DFT results

r²SCAN+rVV10 predicts that the reaction Si2Cl6(g) → Si2Cl5* + Cl* (dissociative adsorption) at two bonded surface atoms (bare Si and bare Si) on (110)-oriented Si with an otherwise H-saturated surface (1.25 nm² cell) has a length of the new Si-Si bond in the product of 2.42 Å and an equilibrium length of the product's newly created Cl-Si bond of 2.08 Å.